Simulation summary

## chalcopyrite BeSnAs<sub>2</sub> (space group #122)
ensemble Monte Carlo (on r²SCAN's valleys corrected by HSE06) results
remark: with couplings borrowed from higher states
drop in electron drift velocity from its peak to its value at twice the peak field at 600 K: 2 %
electron peak velocity v<sub>peak</sub> at 600 K: 0.467 10⁷ cm/s
field required for 90% of maximum electron velocity at 600 K: 47 kV/cm
electron mobility parallel to the electric field at 600 K (Monte Carlo): 150 cm² V⁻¹ s⁻¹
ensemble-averaged electron energy at a field of 100 kV/cm and a lattice temperature of 600 K: 0.224 eV
mean electron velocity over the first 50 nm of travel (E = 100 kV/cm, T = 600 K): 0.55 10⁷ cm/s

## barium zinc oxysulfide (space group #63)
r²SCAN results
density ρ: 5.33 g/cc
energy relative to competing phases: -22 meV atom⁻¹
atomisation energy per atom: 4.38 eV atom⁻¹

## CrSi2-type tantalum digermanide, (11-21) face
GGA-PBEsol results
surface formation energy: 1.64 J/m2

## Zr7N8 (space group C2/m)
r²SCAN+rVV10 results
width of the transparency window above the lowest plasmon: 0.00 eV
width of the photon-energy range with indefinite permittivity: 0.00 eV
chroma C*: 46
lightness L*: 67
redness (a*): 20
b* value: 41

## rubidium calcium carbonate fluoride (space group #189)
r²SCAN results
density ρ: 3.16 g/cc
energy relative to competing phases: -15 meV atom⁻¹
atomisation energy per atom: 5.46 eV atom⁻¹

## TiW<sub>3</sub>P<sub>4</sub> (space group #6), (011) face
r²SCAN results
surface formation energy: 1.69 J/m2

## Ac<sub>3</sub>PbC (space group #221)
r²SCAN+rVV10 results
K<sub>0</sub>: 55 GPa

## Sr<sub>3</sub>CuNb<sub>2</sub>O<sub>9</sub> (space group #12)
r²SCAN results
K<sub>0</sub>: 145 GPa

## rubidium pentasulfide (space group #19)
r²SCAN+rVV10 results
shear modulus μ: 8 GPa
E-modulus: 21 GPa

## BaRhSn (space group #14)
r²SCAN results
shear modulus μ: 15 GPa
E-modulus: 39 GPa

## K<sub>2</sub>NaAs (space group #194), gap: G0W0, wavelength: 589, thickness: 500
an independent-particle absorption spectrum with spin-orbit coupling (r²SCAN, with G0W0's shift) results
theoretical absorption onset relative to the band gap with spin–orbit coupling: 0.23 eV
SOC-included refractive index at a wavelength of 589 nm: 2.79
SOC-included refractive-index anisotropy Δn at 589 nm: 0.100

## Sc<sub>5</sub>In<sub>2</sub>Bi<sub>2</sub> (space group #64)
r²SCAN+rVV10 results
formation enthalpy: -0.68 eV atom⁻¹